DFT (r2SCAN) gives ScHfGe (space group P4/nmm) a computed bandgap of 0.00 eV.